SiH(CH₃)₃ adsorbate on Ir(111) predosed with 1.9 hfac per square nanometre, 1.61 nm² cell, hfac: hexafluoroacetylacetonate by RPBE//rev-vdW-DF2 (remark: the same calculation in rev-vdW-DF2 missed its lab check on clean surfaces) → ΔE_ads (negative for stable adsorption) 1.79 eV